DD-RSH-CAM predicts that BeCO3 (P4122, no. 91) has a calculated excess of the least direct gap over the band gap by DD-RSH-CAM of 0.35 eV.

DD-RSH-CAM with spin-orbit coupling predicts that the strontium indium phosphide Sr3In2P4 (Pnnm, no. 58) has a calculated excess of the least direct gap over the band gap by DD-RSH-CAM of 0.00 eV.